crystal  symmetry  case  theory  shortest interatomic distance d(Al–N) at the highest stress for pairs that were neighbours before straining [Å]  largest separation of initially neighbouring aluminum and nitrogen atoms at the highest stress reached [Å]
AlN (aluminium nitride)  F-43m  sheared along [11-2] on (111), cell otherwise free to relax  r2SCAN  1.89  1.92